Simulation summary

Formula	Symmetry	Case	Method	Remark	Result	measured
CdBiSeS	R3m	-	WC	doubtful	mean Fermi velocity 6.119 10⁵ m/s	-
LaNiO$_2$	R$\bar{3}$m	with the lattice vectors of GdNiO$_2$	DFT (PBEsol)	-	mean Fermi velocity 0.981 10⁵ m/s; largest spin moment on one atom 0.824 μB	-
TiSe2	R-3m	+1.6% biaxial strain in the (0001) plane	r2SCAN+rVV10	-	mean Fermi velocity 3.120 10⁵ m/s	-
HfN	P6$_3$/mmc	initial space group P63/mmc	vdW-DF-cx	doubtful	mean Fermi velocity 5.001 10⁵ m/s	-
TiTe3	P4/mmm	on the lattice of SnTe3	SCAN+rVV10	doubtful	mean Fermi velocity 7.858 10⁵ m/s	-
TaSiC$_2$	Pmm2	-	LAK	doubtful	mean Fermi velocity 4.315 10⁵ m/s	-
LiZrPt$_2$	P4/mmm	with the lattice vectors of LiNbPt$_2$	TM	doubtful	mean Fermi velocity 5.808 10⁵ m/s	-
CdZr$_2$Mo	P4/mmm	-	HSE06 hybrid DFT	doubtful	mean Fermi velocity 4.618 10⁵ m/s	-
VPd$_3$	Pm$\bar{3}$m	-	DFT (PBEsol)	doubtful	mean Fermi velocity 2.113 10⁵ m/s	-
CaAl2	R-3m	-	r2SCAN meta-GGA	doubtful	mean Fermi velocity 7.748 10⁵ m/s	-
PtGe	P6$_3$/mmc	-	HSE06 hybrid DFT	doubtful	mean Fermi velocity 11.19 10⁵ m/s	-
TiRh	P4/mmm	+1.5% uniaxial strain along [001]	TM	-	mean Fermi velocity 3.518 10⁵ m/s; energy relative to the unstrained cell 1.340 meV/atom; uniaxial stress, positive in tension 2.379 GPa	-
L12 Fe$_3$Pt	Pm$\bar{3}$m	uniaxial strain ∥ [110]: +4.5%, transverse dimensions constant	v2-sregTM	-	mean Fermi velocity 3.165 10⁵ m/s; spin polarisation near the Fermi level -69.00 %; largest spin moment on one atom 2.898 μB	unstrained Fe3Pt (Cu3Au type, Pm-3m): ordered moment = 2.7 μB (for Fe, 4.2 K, atomically ordered)
NbPdAg	I4mm	on the lattice of ZrPdAg	DFT (PBEsol)	-	mean Fermi velocity 1.655 10⁵ m/s; elastic constant C11 123.9 GPa; elastic constant C12 146.1 GPa; elastic constant C13 88.90 GPa; elastic constant C33 208.4 GPa; elastic constant C44 57.16 GPa	-
ZrPo	P6$_3$/mmc	uniaxial [1$\bar{1}$00] strain of +0.5%	DFT-LDA	doubtful	mean Fermi velocity 3.196 10⁵ m/s	-
AuAgIn$_2$	P3m1	external pressure of 4 GPa	BLYP	doubtful	mean Fermi velocity 9.519 10⁵ m/s	-